Compound  Symmetry  Case  Functional  Result  experiment
ordered Mg<sub>0.75</sub>Zn<sub>0.25</sub>Se  I-42m  -  TASK  calculated excess of the least direct gap over the band gap in TASK 0.00 eV  -
Ni3ZnB4O10  P1, no. 1  -  r²SCAN+U, with HSE06's ε∞  highest vibration at Γ, with the longitudinal shift 1557 cm⁻¹  -
Cd<sub>3</sub>Hg<sub>2</sub>SeS<sub>4</sub>  I-4m2  -  DFT (r2SCAN)  electron-phonon coupling λ with 0.1 holes per atom in r2SCAN 0.20; logarithmic mean energy of the phonons that couple with 0.1 holes per atom in r2SCAN 6.3 meV; superconducting temperature by anisotropic theory with 0.1 holes per atom in r2SCAN 0.0 K; superconducting temperature with 0.1 holes per atom in r2SCAN 0.0 K  -
NbTl<sub>3</sub>Se<sub>4</sub>  I-43m  -  AMSET without the carriers' screening of phonons (r²SCAN's bands fitted to HSE06's, with spin-orbit coupling)  mobility of electrons at 600 K by AMSET 4 cm²/(V s); peak power factor with electrons at 600 K by AMSET 6.3 μW/(cm K²); Seebeck coefficient with 10¹⁹ electrons per cm³ at 600 K by AMSET -443 μV/K; peak figure of merit with electrons at 600 K for an assumed lattice 0.27; mobility of electrons at 600 K by AMSET along the second-best axis 4 cm²/(V s); rate at which polar phonons scatter electrons in the pure crystal at 600 K 352.0 per ps  -
GeV<sub>2</sub>O<sub>7</sub>  Pa-3  -  hybrid DFT (HSE06)  calculated least direct gap 4.10 eV; density 3.25 g/cm³; energy above competing phases -5 meV/atom  -
Bi2O2(SO3)  P1  -  DFT (r2SCAN)  density 7.58 g/cm³; energy above competing phases 102 meV/atom; cohesive energy 4.02 eV/atom  -
Al<sub>4</sub>C<sub>2</sub>SeS  I-4  -  DFT (r2SCAN)  lattice thermal conductivity in its best direction at 300 K by the Boltzmann equation in r2SCAN 34.97 W/(m K)  -
TaAl5  P4/nmm  (001) surface  r²SCAN+rVV10  work function 4.49 eV  -
chalcopyrite GaAgSe<sub>2</sub>  I-42d  -  hybrid DFT (HSE06)  calculated band gap 1.39 eV  band gap 1.83 eV
Mg<sub>2</sub>Cu<sub>3</sub>SbO<sub>6</sub>  R-3c  -  r²SCAN's bands fitted to HSE06's (with spin-orbit coupling)  band gap of the bands used, in HSE06 with spin-orbit coupling 2.50 eV  -
AgCd2AlTe4  I-42m  (101) surface  r²SCAN+rVV10  surface energy 0.44 J/m²  -
Ni2V2O7  P21/c  -  r²SCAN+DMFT at 600 K with no U on the anions, paramagnetic, at long wavelengths  long-wave refractive index by DMFT 2.251  -
kesterite SnZnAg<sub>2</sub>S<sub>4</sub>  -  temperature: 300, grain: 20  Boltzmann equation in PET-MAD, on a structure that the potential relaxed and DFT didn't  mean lattice thermal conductivity in grains of 20 nm at 300 K by the Boltzmann equation in a learned potential 0.478 W/(m K)  -
Ba3TaO6  C2/m  -  DFT (r2SCAN)  root-mean-square Fermi velocity 0.96 10⁵ m/s; plasma frequency along a 0.70 eV; plasma frequency along b 0.65 eV; plasma frequency along c 0.80 eV  -
TlIBr  Pnna  wavelength: 355, thickness: 2000, diameter: 50, bias: 3, gap: HSE06, bands: semilocal  AMSET (on r²SCAN's bands)  mobility of electrons in the photodiode 12.4 cm²/(V s); mobility of holes in the photodiode 0.6 cm²/(V s)  -
VZr<sub>11</sub>O<sub>24</sub>  P1  -  DFT (r2SCAN)  formation energy -3.63 eV per atom  -
AlRhSc<sub>2</sub>  Fm-3m  -  DFT (r2SCAN)  magnetic moment 0.00 μB per atom  -
CrP<sub>2</sub>O<sub>6</sub>  C2/c  -  r²SCAN+U  formation energy -2.31 eV per atom  -
Ca2Si3O8  C2/m  -  hybrid DFT (HSE06)  calculated band gap 6.37 eV  -
Ta<sub>2</sub>Zn<sub>3</sub>O<sub>8</sub>  C2/c  temperature: 50, grain: 3  DFT (r2SCAN)  lattice thermal conductivity in its best direction at 50 K by the Boltzmann equation in r2SCAN 91.95 W/(m K); mean lattice thermal conductivity with one isotope of each element at 50 K by the Boltzmann equation in r2SCAN 85.84 W/(m K); share of the heat-carrying phonons' scattering that is by four-phonon collisions at 50 K by the Boltzmann equation in r2SCAN 0.6 %; free path beyond which half of the heat is carried at 50 K by the Boltzmann equation in r2SCAN 2594.3 nm; lattice thermal conductivity along a at 50 K by the Boltzmann equation in r2SCAN 91.22 W/(m K); lattice thermal conductivity along b at 50 K by the Boltzmann equation in r2SCAN 77.90 W/(m K)  -
TiNiTeO6(0001) surface  P-31c, no. 163  -  r²SCAN+U  surface energy 0.68 J/m²  -
Y2Zr2N3  C2/m  (101) surface  DFT (r2SCAN)  surface energy 1.54 J/m²  -
Cu2Zn3(PO4)4  P1  -  r²SCAN+U  bulk modulus 57 GPa  -
Bi<sub>3</sub>Cd<sub>2</sub>Ba<sub>2</sub>  C2/m  -  r²SCAN+rVV10  volume 35.5 Å³ per atom  -